Crystal; Case; Functional; Remark; ¹¹⁵In C_Q [MHz]
amorphous In-Zn oxide (In:Zn = 2:1); "In atom (bonded to 6 O; 3.66 Å from the defect) at interstitial H (charge -1; as H on metal; nearest metals Zn at 1.6 Å, Zn at 2.2 Å, Zn at 2.7 Å, In at 2.8 Å and Zn at 3.0 Å)"; LAK on r2SCAN geometries; "such values missed their lab check, which had only other elements; a learned potential made the glass; usually not the lowest form at this charge; includes a lasting rearrangement of the glass"; 162
amorphous indium zinc oxide with an atomic In:Zn ratio of 5:1; "In atom (bonded to 6 O and 1 H; to 6 O without the defect; 2.24 Å from the defect) at interstitial H (charge -1; as H on metal; nearest metals In at 1.8 Å, In at 2.2 Å, In at 2.8 Å, In at 3.0 Å and In at 3.3 Å)"; LAK on r2SCAN geometries; "such values missed their lab check, which had only other elements; a learned potential made the glass; the structure isn't a minimum in HSE06; usually not the lowest form at this charge"; -260